DFT results

Calculations on the initial uptake of MoO2Cl2 after the inhibitor acetylacetone (enol) (100 Pa; a full layer wherever it stays) on Ru(0001) (clean) vs. a-HfO2 (6.7 OH nm⁻²) (precursor partial pressure 10 Pa) with transition-state theory on r2SCAN+rVV10 (no better than guessing on published processes) (remark: this method missed its lab check on sticking probabilities; first steps on ideal surfaces, not a film's selectivity; one patch of a glass that a learned potential made; this approach missed its lab check on selectivity; uptake on HfO2 is rough; uptake on Ru(0001) may be too high) yield a log10 uptake rate on Ru(0001) minus log10 uptake rate on HfO2 at 250 °C of 7.0 and a log10 uptake rate on Ru(0001) minus log10 uptake rate on HfO2 at 400 °C of 6.5.